compound, symmetry, case, method, remark, result
C7H3IN4, P21, at 1.5 GPa, GLLB-SC, doubtful, electron effective mass 4.69 m_e
Li2InAsI6, No. 148, -, GGA-PBEsol, -, lowest optical phonon at the zone centre (negative if imaginary) 42.59 cm⁻¹
BaSrZrTiO6, No. 216, "+4.5% strain along [001], no Poisson relaxation", rigid-ion Morse (force field), -, "energy relative to the unstrained cell 19.39 meV/atom; uniaxial stress, positive in tension 9.319 GPa"
Ba2La2O5, No. 14, -, r2SCAN meta-GGA, -, formation energy -3.3 eV/atom